| Crystal | Case | Theory | Remark | Result |
|---|---|---|---|---|
| shorted FeCAP made of (111)-oriented Pca21 HfO₂ and (0001)-oriented, tungsten-terminated WN electrodes | film: 6 cation layers, single domain, electrodes: NiAs-type WN strained to film, interfaces: abrupt, polarization reference: cubic fluorite | HSE06 band edges on the r2SCAN+rVV10 line-up | this method missed its lab check; the electrode is strained by up to 5.0% | electron SBH at the interface on the tail side of the polarization vector 2.05 eV; n-type SBH (polarization into the interface) 2.77 eV; EF − EV at the interface that the polarisation points away from 4.07 eV; EF − EV at the interface that the polarisation points towards 3.35 eV |
| zero-bias junction of w-Al₀.₆₇Sc₀.₃₃N(0001) with Zr-terminated ZrN(111) on both sides | single-domain film of 8 cation layers, zigzag-chain ordering of the minority cation, abrupt interfaces, rocksalt ZrN coherently strained to the film | HSE06 band edges on the r2SCAN+rVV10 line-up | this method missed its lab check | electron SBH at the interface on the tail side of the polarization vector 1.14 eV; n-type SBH (polarization into the interface) 0.70 eV; EF − EV at the interface that the polarisation points away from 2.98 eV; EF − EV at the interface that the polarisation points towards 3.42 eV |
| shorted metal-ferroelectric-metal structure of Pca2_1 Hf₀.₅Zr₀.₅O₂(001) with Mo(110) as top and bottom electrodes | single-domain ordered-alloy slab with 8 cation planes, bcc molybdenum strained to fit it, atomically abrupt interfaces, polarization measured from the cubic fluorite structure | PBEsol on r2SCAN+rVV10 geometries | the same calculation in HSE06 missed its lab check | electron SBH at the interface on the tail side of the polarization vector 1.38 eV; n-type SBH (polarization into the interface) 1.17 eV; EF − EV at the interface that the polarisation points away from 2.66 eV; EF − EV at the interface that the polarisation points towards 2.86 eV |
| short-circuited Ta(111)/wurtzite Al₀.₆₇Sc₀.₃₃N(0001)/Ta(111) capacitor | 8 cation planes thick, ordered alloy with zigzag chains of the rarer cation, bcc Ta strained to fit the film, single domain | HSE06 band edges on the r2SCAN+rVV10 line-up | this method missed its lab check; the electrode is strained by up to 5.3%; an electrode reconstructed; an interface reacted | electron SBH at the interface on the tail side of the polarization vector 1.40 eV; n-type SBH (polarization into the interface) 0.94 eV; EF − EV at the interface that the polarisation points away from 2.64 eV; EF − EV at the interface that the polarisation points towards 3.11 eV |
| shorted capacitor of wurtzite Al0.67Sc0.33N (0001) on Ti-ended TiN(111) and under Al(111) | 8 cation planes thick, ordered alloy with zigzag chains of the rarer cation, rock-salt TiN and fcc Al strained to fit the film, abrupt single-domain model, polarized away from the top interface | RPBE on r2SCAN+rVV10 geometries | the same calculation in HSE06 missed its lab check; the bottom electrode is strained by up to 5.6%; an electrode reconstructed | electron SBH at the interface on the tail side of the polarization vector 1.01 eV; n-type SBH (polarization into the interface) 1.65 eV; EF − EV at the interface that the polarisation points away from 2.10 eV; EF − EV at the interface that the polarisation points towards 1.46 eV |
| zero-bias junction of w-Al₀.₆₇Sc₀.₃₃N(0001) with Al-terminated RuAl(001) on both sides | 8 cation layers thick, ordered alloy with zigzag minority-cation chains, CsCl-type RuAl strained to match the film, abrupt interfaces, single domain | HSE06 band edges on the r2SCAN+rVV10 line-up | this method missed its lab check; the electrode is strained by up to 5.5% | electron SBH at the interface on the tail side of the polarization vector 1.11 eV; n-type SBH (polarization into the interface) 1.15 eV; EF − EV at the interface that the polarisation points away from 3.10 eV; EF − EV at the interface that the polarisation points towards 3.06 eV |
| metal–ferroelectric–metal stack (P4mm BaTiO₃ (001) film, RuAl (001) electrodes with Ru termination, short-circuited) | film: 17 cation layers, termination: BaO, electrodes: RuAl (CsCl prototype) strained to the film, model: abrupt single-domain | PBEsol with a finer k-mesh on r2SCAN+rVV10 geometries | the same calculation in HSE06 missed its lab check; the electrode is strained by up to 5.9%; carriers spilled into the film in r2SCAN+rVV10, so barriers and fields reflect a pinned band edge, not the interface | electron SBH at the interface on the tail side of the polarization vector 0.05 eV; n-type SBH (polarization into the interface) -0.12 eV; EF − EV at the interface that the polarisation points away from 1.77 eV; EF − EV at the interface that the polarisation points towards 1.94 eV |
| shorted metal-ferroelectric-metal structure of Pca2_1 Hf₀.₅Zr₀.₅O₂(001) with W(110) as top and bottom electrodes | 8 cation planes thick, ordered alloy, bcc W strained to fit the film, abrupt single-domain model, polarization counted from cubic fluorite, with 1/2 O removed and 1/2 F added for each outermost cation at its top interface, polarized toward the top interface | HSE06 band edges on the r2SCAN+rVV10 line-up | this method missed its lab check | electron SBH at the interface on the tail side of the polarization vector 2.07 eV; n-type SBH (polarization into the interface) 2.19 eV; EF − EV at the interface that the polarisation points away from 3.70 eV; EF − EV at the interface that the polarisation points towards 3.58 eV |
| polar tetragonal (P4mm) PbTiO₃(001) slab between the (001) faces of two short-circuited silver electrodes | 17 cation planes thick, ending in PbO, fcc Ag strained to fit the film, abrupt single-domain model | TASK on r2SCAN+rVV10 geometries | the same calculation in HSE06 missed its lab check; the electrode is strained by up to 5.0%; sensitive to the k-mesh; a band edge is near the Fermi level in r2SCAN+rVV10, so carriers may spill into the film | electron SBH at the interface on the tail side of the polarization vector 1.82 eV; n-type SBH (polarization into the interface) 0.11 eV; EF − EV at the interface that the polarisation points away from 0.66 eV; EF − EV at the interface that the polarisation points towards 2.37 eV |
| a shorted capacitor of polar (Pca21) ZrO2 (001) between Re(0001) electrodes | 8 cation planes thick, hcp Re strained to fit the film, abrupt single-domain model, polarization counted from cubic fluorite | PBEsol on r2SCAN+rVV10 geometries | the same calculation in HSE06 missed its lab check; the electrode is strained by up to 6.0% | electron SBH at the interface on the tail side of the polarization vector 1.29 eV; n-type SBH (polarization into the interface) 1.82 eV; EF − EV at the interface that the polarisation points away from 2.58 eV; EF − EV at the interface that the polarisation points towards 2.06 eV |
| a shorted capacitor of wurtzite Al0.67Sc0.33N (0001) between Al-ended RhAl(001) electrodes | 8 cation planes thick, ordered alloy with zigzag chains of the rarer cation, CsCl-type RhAl strained to fit the film, abrupt single-domain model | RPBE on r2SCAN+rVV10 geometries | the same calculation in HSE06 missed its lab check; the electrode is strained by up to 5.3% | electron SBH at the interface on the tail side of the polarization vector 0.35 eV; n-type SBH (polarization into the interface) 1.37 eV; EF − EV at the interface that the polarisation points away from 2.75 eV; EF − EV at the interface that the polarisation points towards 1.72 eV |
| short-circuited Pt(001)/wurtzite Al₀.₆₇Sc₀.₃₃N(0001)/Pt(001) capacitor | 8 cation layers thick, ordered alloy with minority cations in zigzag chains, fcc Pt strained to match the film, abrupt interfaces, single domain | r2SCAN+rVV10 | the same calculation in HSE06 missed its lab check; the electrode is strained by up to 5.8% | electron SBH at the interface on the tail side of the polarization vector 1.83 eV; n-type SBH (polarization into the interface) 2.03 eV; EF − EV at the interface that the polarisation points away from 1.36 eV; EF − EV at the interface that the polarisation points towards 1.16 eV |
| short-circuited Cu(110)/wurtzite AlN(0001)/Cu(110) capacitor | single-domain film of 8 cation layers, abrupt interfaces, fcc-Cu coherently strained to the film | RPBE on r2SCAN+rVV10 geometries | the same calculation in HSE06 missed its lab check | electron SBH at the interface on the tail side of the polarization vector 3.29 eV; n-type SBH (polarization into the interface) 2.18 eV; EF − EV at the interface that the polarisation points away from 1.02 eV; EF − EV at the interface that the polarisation points towards 2.12 eV |
| zero-bias junction of w-GaN(0001) with N-terminated TaN(111) on both sides | sharp-interface monodomain model, 8 cation planes, TaN (NaCl prototype, Fm-3m) strained to the film's in-plane cell | LDA on r2SCAN+rVV10 geometries | the same calculation in HSE06 missed its lab check; an electrode reconstructed; in GaN, electron barriers came out too high and hole barriers too low | electron SBH at the interface on the tail side of the polarization vector 1.01 eV; n-type SBH (polarization into the interface) 0.72 eV; EF − EV at the interface that the polarisation points away from 0.97 eV; EF − EV at the interface that the polarisation points towards 1.26 eV |
| shorted capacitor of monoclinic (P21/c) Hf0.5Zr0.5O2 (001) between Ti-ended TiN(111) electrodes | 8 cation planes thick, ordered alloy, clamped to the polar phase's lattice, twofold axis a along the polar phase's long axis, rock-salt TiN strained to fit the film, abrupt single-domain model | PBEsol with a finer k-mesh on r2SCAN+rVV10 geometries | the same calculation in HSE06 missed its lab check | interfacial EC − EF (top and bottom average) 0.39 eV; mean VBO of the two electrode interfaces (EF − EV) 3.42 eV |
| metal–ferroelectric–metal stack (P4mm BaTiO₃ (001) film, IrAl (001) electrodes with Ir termination, short-circuited) | film: 17 cation layers, termination: BaO, electrodes: IrAl (CsCl prototype) strained to the film, model: abrupt single-domain | LDA on r2SCAN+rVV10 geometries | the same calculation in HSE06 missed its lab check; the electrode is strained by up to 6.2%; carriers spilled into the film in r2SCAN+rVV10, so barriers and fields reflect a pinned band edge, not the interface | electron SBH at the interface on the tail side of the polarization vector -0.31 eV; n-type SBH (polarization into the interface) 0.45 eV; EF − EV at the interface that the polarisation points away from 2.10 eV; EF − EV at the interface that the polarisation points towards 1.34 eV |
| zero-bias junction of w-AlN(0001) with V-terminated VN(111) on both sides | sharp-interface monodomain model, 8 cation planes, VN (NaCl prototype, Fm-3m) strained to the film's in-plane cell | LDA on r2SCAN+rVV10 geometries | the same calculation in HSE06 missed its lab check; the electrode is strained by up to 5.6%; an electrode reconstructed | electron SBH at the interface on the tail side of the polarization vector 1.39 eV; n-type SBH (polarization into the interface) 2.59 eV; EF − EV at the interface that the polarisation points away from 2.97 eV; EF − EV at the interface that the polarisation points towards 1.77 eV |
| polar o-phase (Pca21) Hf₀.₅Zr₀.₅O₂(001) with RuAl(110) top and bottom contacts shorted together | 6-cation-layer film, cation-ordered, RuAl electrodes (CsCl structure) strained to the film's lattice, monodomain, sharp interfaces, polarization referenced to the cubic fluorite phase | r2SCAN+rVV10 | the same calculation in HSE06 missed its lab check; the film is so thin that its interfaces distort its middle | electron SBH at the interface on the tail side of the polarization vector 1.62 eV; n-type SBH (polarization into the interface) 1.52 eV; EF − EV at the interface that the polarisation points away from 2.98 eV; EF − EV at the interface that the polarisation points towards 3.08 eV |
| short-circuited Mo(110)/wurtzite GaN(0001)/Mo(110) capacitor | sharp-interface monodomain model, 8 cation planes, Mo (bcc, Im-3m) strained to the film's in-plane cell | RPBE on r2SCAN+rVV10 geometries | the same calculation in HSE06 missed its lab check; a band edge is near the Fermi level in r2SCAN+rVV10, so carriers may spill into the film; in GaN, electron barriers came out too high and hole barriers too low | electron SBH at the interface on the tail side of the polarization vector 0.09 eV; n-type SBH (polarization into the interface) 1.17 eV; EF − EV at the interface that the polarisation points away from 1.91 eV; EF − EV at the interface that the polarisation points towards 0.83 eV |
| polar o-phase (Pca21) ZrO₂(001) with CoAl(110) top and bottom contacts shorted together | film: 8 cation layers, single domain, electrodes: CsCl-type CoAl strained to film, interfaces: abrupt, polarization reference: cubic fluorite | LDA on r2SCAN+rVV10 geometries | the same calculation in HSE06 missed its lab check; the electrode is strained by up to 6.5%; sensitive to spin | electron SBH at the interface on the tail side of the polarization vector 0.98 eV; n-type SBH (polarization into the interface) 1.69 eV; EF − EV at the interface that the polarisation points away from 2.83 eV; EF − EV at the interface that the polarisation points towards 2.12 eV |
| polar o-phase (Pca21) ZrO₂(001) with IrAl(110) top and bottom contacts shorted together | film: 8 cation layers, single domain, electrodes: CsCl-type IrAl strained to film, interfaces: abrupt, polarization reference: cubic fluorite | LDA on r2SCAN+rVV10 geometries | the same calculation in HSE06 missed its lab check; sensitive to the k-mesh | electron SBH at the interface on the tail side of the polarization vector 1.59 eV; n-type SBH (polarization into the interface) 1.70 eV; EF − EV at the interface that the polarisation points away from 2.23 eV; EF − EV at the interface that the polarisation points towards 2.12 eV |
| shorted FeCAP made of (001)-oriented Pca21 HfO₂ and (0001)-oriented, molybdenum-terminated MoN electrodes | film: 8 cation layers, single domain, electrodes: NiAs-type MoN strained to film, interfaces: abrupt, polarization reference: cubic fluorite | LDA on r2SCAN+rVV10 geometries | the same calculation in HSE06 missed its lab check; the electrode is strained by up to 5.7% | electron SBH at the interface on the tail side of the polarization vector 1.39 eV; n-type SBH (polarization into the interface) 1.81 eV; EF − EV at the interface that the polarisation points away from 2.93 eV; EF − EV at the interface that the polarisation points towards 2.52 eV |
| polar tetragonal (P4mm) BaTiO₃(001) slab between the (001) faces of two short-circuited aluminum electrodes | 17 cation planes thick, ending in TiO2, fcc Al strained to fit the film, abrupt single-domain model | HSE06 band edges on the r2SCAN+rVV10 line-up | this method missed its lab check; carriers spilled into the film in r2SCAN+rVV10, so barriers and fields reflect a pinned band edge, not the interface | electron SBH at the interface on the tail side of the polarization vector 0.17 eV; n-type SBH (polarization into the interface) 0.18 eV; EF − EV at the interface that the polarisation points away from 3.15 eV; EF − EV at the interface that the polarisation points towards 3.14 eV |
| zero-bias junction of w-AlN(0001) with O-terminated IrO₂(101) on both sides | single-domain slab with 8 cation planes, rutile-structured IrO₂ strained to match it | HSE06 band edges on the r2SCAN+rVV10 line-up | this method missed its lab check; an electrode reconstructed; an interface reacted | electron SBH at the interface on the tail side of the polarization vector 3.55 eV; n-type SBH (polarization into the interface) 3.13 eV; EF − EV at the interface that the polarisation points away from 2.11 eV; EF − EV at the interface that the polarisation points towards 2.52 eV |